Calculated properties

The reaction HfCl4 → HfCl3* + Cl* at a full inhibitor layer of octylphosphonic acid (bound by OctPO3H2 → PC8H18O3* + ½ H2; 5.4 per nm²) on bare W(110) (1.48 nm² cell) was studied in rev-vdW-DF2//r2SCAN+rVV10 (remark: not checked against measurements; includes a rearrangement of the surface; other bonds change too; the inhibitors move aside, over an unknown barrier), where its energy of the adsorbed products relative to the separated reactants equals 0.10 eV.
Within transition-state theory on ωB97M-V//r2SCAN+rVV10, H2 adsorbed on a-SiO2 at 4.1 OH nm⁻² with surface-bound O-Co(CO)2* from the CpCo(CO)2 + O-H* ligand-exchange step with cyclopentadiene elimination (1.45 nm² cell, gas at 10 Pa) (remark: not checked against measurements; one patch of a glass that a learned potential made; the precursor's own reaction is doubtful; the slab has a lower form) is found to have a log₁₀ of the equilibrium fractional surface coverage of the undissociated molecule at 250 °C, reactions excluded of -7.1.
The reaction O-H* + Si3H8 → O-SiH2(SiH3)* + SiH4 on amorphous HfO2 surface with an OH density of 6.7 nm⁻² (1.19 nm² cell) was studied in r2SCAN+rVV10 (remark: this method missed its lab check on barriers; one patch of a glass that a learned potential made), where its ΔE‡ (from the adsorbed state) equals 1.08 eV and its ETS relative to the separated reactants equals 0.30 eV.
The reaction Rh(acac)3 → Rh(acac)2* + acac* (Rh(acac)3 = tris(acetylacetonato)rhodium) on bare TiN(100) (1.78 nm² cell, gas at 10 Pa) was studied in transition-state theory on r2SCAN+rVV10 (remark: this method missed its lab check on sticking probabilities; a higher saddle may lie on the way), where its log10 kr (reverse reaction, kr in s⁻¹) at 250 °C equals 10.5.
Mo(C6H6)2 adsorbed on bare Cu(111) surface (0.88 nm² cell) was studied in RPBE//r2SCAN+rVV10 (remark: not checked against measurements; a structure isn't fully relaxed), where its adsorption energy for molecular (undissociated) adsorption, negative if favourable equals -0.06 eV.
Within transition-state theory on r2SCAN+rVV10, the reaction [C4H9O3Si]H* + RuO4 → [C4H9O3Si]RuO3(OH)* at a full inhibitor layer of butyltrihydroxysilane (bound by Si(nBu)(OH)3 → SiC4H11O3* + ½ H2; 5.1 per nm²), less one molecule per cell, on bare Ru(0001) surface (1.57 nm² cell, gas at 10 Pa) (remark: not checked against measurements; from a constrained structure, not a true saddle; other bonds change too; the adsorbed precursor is ionized, so this holds only at about one per cell; the reference layer relaxed to a lower form; the top may be a constrained point on the way into the layer; with estimated vibrations) is found to have a log10(r_net / s⁻¹) per site at 150 °C, competing reactions neglected of 4.3, a log10(r_net / s⁻¹) per site at 250 °C, competing reactions neglected of 4.3 and a log10(r_net / s⁻¹) per site at 350 °C, competing reactions neglected of 4.2.